With DFT (PBEsol), we obtain for Ti<sub>3</sub>Te<sub>2</sub> (I4/mmm, no. 139) a net spin moment of 0.0 μB per atom.
Calculations on Ni<sub>3</sub>Be<sub>2</sub>Si<sub>2</sub> (10-11) (R-3m, no. 166) (no spin) with r2SCAN meta-GGA yield a specific surface energy of 1.9 J m-2.
Calculations on La<sub>2</sub>ScCu<sub>3</sub>Sb<sub>4</sub> (I-42d, no. 122) (temperature: 300, bands: hse06, doping: 20) with r2SCAN's bands fitted to HSE06's (with spin-orbit coupling) yield a band gap (+) or band overlap (−) of the band structure used, in HSE06 with SOC of 0.17 eV.
With r2SCAN meta-GGA, we obtain for LiSr<sub>2</sub>La<sub>3</sub>Al<sub>2</sub>Ta<sub>2</sub>O<sub>15</sub> (R-3c, no. 167) an incompressibility of 157 GPa.
With G0W0 from r2SCAN, we obtain for Al2Si (Immm) a hot-electron lifetime at 2 eV (G0W0) of 15.4 fs, a G0W0 electron inelastic scattering length at 2 eV of 25.9 nm, a G0W0 electron inelastic scattering length at 5 eV of 4.2 nm, a hot-hole lifetime at 2 eV (G0W0) of 12.1 fs and a G0W0 hole inelastic mean free path at 2 eV of 17.6 nm.
Calculations on Zn2Si2SbAs3 (C2) with r2SCAN meta-GGA yield an atomic volume of 23 Å^3/atom.
With r2SCAN meta-GGA, we obtain for W<sub>5</sub>Al<sub>3</sub> (104) (P4/mmm, no. 123) a specific surface energy of 2.4 J m-2.
With r2SCANh, of the electrons alone, at long wavelengths, we obtain for Li<sub>5</sub>Sc<sub>4</sub>WIr<sub>4</sub>CuSn<sub>5</sub> (I-4, no. 82) an index of refraction of 4.131 and a birefringence of 0.048.
With r2SCAN+DMFT at 600 K with no U on the anions, we obtain for CrTiVO<sub>6</sub> (Pc, no. 7) (double counting: following, bands: r2scan, kelvin: 600, wavelength: 633) a paramagnetic band gap in the DMFT optical calculation of 1.5 eV, a DMFT reflectance at 633 nm of 27 %, an α(633 nm) from DMFT of 11.6 per μm, a photon energy at which an insulator's DMFT absorption coefficient reaches 5 μm⁻¹ of 1.7 eV and a solar-weighted absorptance of the 200-nm-thick insulator film from dynamical mean-field theory of 49 %.
With r2SCAN meta-GGA, we obtain for Gd<sub>2</sub>CoOsB<sub>4</sub> (101) (P2<sub>1</sub>/m, no. 11) a specific surface energy of 1.5 J m-2.
With AMSET without the carriers' screening of phonons (r2SCAN's bands fitted to HSE06's, with spin-orbit coupling), we obtain for Ag<sub>2</sub>AuTaTe<sub>4</sub> (P-42m, no. 111) (temperature: 600, bands: hse06, carriers: holes, doping: 19) a Seebeck coefficient calculated with AMSET at 600 K and a hole concentration of 10¹⁹ cm⁻³ of 317 μV/K, a peak thermoelectric power factor (PF) for holes calculated with AMSET at 600 K of 18.0 μW/(cm K²), a maximum p-type power factor along the best axis at 600 K from AMSET of 23.5 μW/(cm K²), a thermoelectric power factor (PF) anisotropy ratio, best/worst axis, with hole doping optimized for the best axis (AMSET, T = 600 K) of 1.6 and a figure of merit zT at 600 K and optimal hole doping, using an assumed value of κ<sub>l</sub> of 0.67.
Calculations on CsSnBi (Pnma, no. 62) with r2SCAN meta-GGA yield an atomic volume of 48 Å^3/atom.
With r2SCAN+U, we obtain for WMoO6 (Pc) an atomic volume of 13 Å^3/atom.
Calculations on NaAgAl<sub>3</sub>Si (P4/nmm, no. 129) (spin-orbit: if heavy) with phonons alone in r2SCAN, at 300 K yield a resistivity due to phonon scattering at 300 K, calculated with the r2SCAN functional and any correction for spin-orbit interaction of 20.73 μΩ-cm and an electron MFP at 300 K (r²SCAN, incl. SOC correction if any) of 16.4 nm.
Calculations on CdCr2Te4 (Fd-3m) with r2SCAN meta-GGA yield a largest atom-resolved magnetic moment of 3.18 Bohr magnetons, a J<sub>s</sub> of 0.35 T and a magnetic energy difference ΔE = E<sub>other</sub> − E<sub>FM</sub> (lowest-energy other order) of 18 meV per magnetic atom.
Calculations on ZnMn<sub>2</sub>WN<sub>4</sub> (Pmn2<sub>1</sub>, no. 31) with r2SCAN meta-GGA yield a shear elastic modulus of 49 GPa and a modulus of elasticity in tension of 132 GPa.
Calculations on Ta<sub>3</sub>W<sub>2</sub>Sb (Pmm2, no. 25) with r2SCAN, intrinsic part, bands filled at 300 K yield a r2SCAN SHC of -1433 ħ/e S/cm and a r²SCAN intrinsic SHC for a spin current polarized along its flow direction of 166 ħ/e S/cm.
With DFT (PBEsol), we obtain for Zr<sub>4</sub>MoTc<sub>7</sub> (P-3m1, no. 164) a net spin moment of 0.0 μB per atom.
With r2SCANh, we obtain for Li<sub>2</sub>Hf(CN<sub>2</sub>)<sub>3</sub> (R-3c, no. 167) a net spin moment of 0.0 μB per atom.
With r2SCAN meta-GGA, we obtain for Pr<sub>2</sub>Si<sub>2</sub>O<sub>7</sub> (P2<sub>1</sub>/c, no. 14) an E<sub>form</sub> of -3.4 eV/atom.
With r2SCAN meta-GGA, we obtain for RbIrNbO<sub>6</sub> (Cm, no. 8) a largest atom-resolved magnetic moment of 1.00 Bohr magnetons, a J<sub>s</sub> of 0.00 T and a magnetic energy difference ΔE = E<sub>other</sub> − E<sub>FM</sub> (lowest-energy other order) of -19 meV per magnetic atom.
With HSE06 with spin-orbit coupling where it matters, over all directions, we obtain for TiS<sub>3</sub> (P2<sub>1</sub>/m, no. 11) an effective mass of electrons of 0.80 m₀.
With r2SCAN meta-GGA, we obtain for L21 ScCu<sub>2</sub>Al an E<sub>form</sub> of -0.4 eV/atom.
Calculations on Cs<sub>2</sub>AgF<sub>4</sub> (Cmce, no. 64) with HSE06 with independent particles yield an ε<sub>∞</sub> (HSE06-IPA) of 2.74 and an absorption coefficient α at λ = 193 nm from the HSE06 band structure of 8.88 per μm.
With r2SCAN meta-GGA, we obtain for LiBa<sub>3</sub>CeMgCd<sub>4</sub>As<sub>7</sub> (Pm, no. 6) a calculated density of 5.53 g/cc, a decomposition energy ΔE<sub>d</sub> (compound minus competing phases) of 39 meV per atom and an E<sub>coh</sub> of 3.19 eV/atom.
With r2SCAN with the gap of VASP's LAK, with independent particles, we obtain for Gd<sub>2</sub>ZnAs<sub>2</sub>O (R-3m, no. 166) (gap: own, wavelength: 248, period: 100, width: 30, height: 150) a film RI at 248 nm of 2.32 and a 248 nm k value of the film of 1.92.
With perturbation theory (r2SCAN), we obtain for AgAuGaAlTe<sub>4</sub> (I-4, no. 82) (temperature: 600, bands: hse06, carriers: holes, doping: 19) an ion-clamped dielectric constant passed to AMSET of 10.3.
Calculations on Hf<sub>2</sub>IrAl<sub>3</sub> (111) (Ama2, no. 40) with r2SCAN meta-GGA yield a specific surface energy of 2.1 J m-2.
With r2SCAN+D4, we obtain for WMo<sub>6</sub> (10-17) (R-3m, no. 166) a work function φ of 4.5 eV.
Calculations on Lu2BeO4 (Pnma) with r2SCAN meta-GGA yield an ε<sub>elec</sub> from r2SCAN of 3.60.
Calculations on ZnThN<sub>2</sub> (P6<sub>3</sub>/mmc, no. 194) (temperature: 300) with r2SCAN meta-GGA yield a κ<sub>L</sub>,c(300 K) from DFT (r2SCAN) + phonon BTE of 20.89 W m⁻¹ K⁻¹.
With r2SCAN meta-GGA, we obtain for CoAlB<sub>4</sub> (Cmmm, no. 65) an incompressibility of 214 GPa.